Within GGA-PBEsol, fergusonite yttrium orthoniobate (-2.4% uniaxial strain along [100], other dimensions held) is found to have an average nearest-neighbour interatomic distance of 1.946 Å, a smallest first-neighbour distance of oxygen of 1.850 Å and a distance from oxygen to the furthest atom in its first coordination sphere of 1.935 Å. Mn2IrCu in Pmmm, No. 47 (+2.4% uniaxial strain along [100], other dimensions held) was studied in GGA-PBE, where its average nearest-neighbour interatomic distance equals 2.605 Å, its smallest first-neighbour distance of manganese equals 2.584 Å and its distance from manganese to the furthest atom in its first coordination sphere equals 2.790 Å. Within PBE+D3(BJ), TaWSe2Te2 in P3m1 (+1.5% biaxial strain in the (0001) plane, other dimensions held) is found to have an average nearest-neighbour interatomic distance of 2.655 Å, a smallest first-neighbour distance of tungsten of 2.567 Å and a distance from tungsten to the furthest atom in its first coordination sphere of 2.728 Å. magnesium sulphide (MgS) in P6_3mc, No. 186 (-2.25% biaxial strain in the (11-20) plane, other dimensions held) was studied in GGA-PBEsol, where its average nearest-neighbour interatomic distance equals 2.408 Å, its smallest first-neighbour distance of sulfur equals 2.406 Å and its distance from sulfur to the furthest atom in its first coordination sphere equals 2.417 Å.